First-principles data

According to r2SCAN, LaMg2Pd4Al in R-3m has an average volume per atom of 18.5 Å3/atom.
According to r2SCAN, Sc3TaFe8 in P3m1 has an average volume per atom of 14.3 Å3/atom.
At the r2SCAN level, Cr6HfGe6 in Amm2 shows an average volume per atom of 14.9 Å3/atom.
At the r2SCAN level, Sr4AgTi3O12 in Im-3m shows an average volume per atom of 12.2 Å3/atom.
According to r2SCAN+U, Mn4Be3Si3O12Se in P-43n has an average volume per atom of 12.7 Å3/atom.
At the r2SCAN level, Ca2PdPt4Sn3 in P-4m2 shows an average volume per atom of 20.8 Å3/atom.
At the r2SCAN level, Ca2Pt2Bi in C2/c shows an average volume per atom of 23.2 Å3/atom.
According to r2SCAN+rVV10, ZnSiSb2 in I-42d has an average volume per atom of 27.1 Å3/atom.
At the r2SCAN level, ScHfRhPd in F-43m shows an average volume per atom of 17.5 Å3/atom.
According to r2SCAN+U, RhNiRbF6 in P312 has an average volume per atom of 16.6 Å3/atom.
According to r2SCAN+rVV10, LaCsPo2 in R-3m has an average volume per atom of 45.3 Å3/atom.
At the r2SCAN+U+rVV10 level, VNbCl6 in P-31m shows an average volume per atom of 24.5 Å3/atom.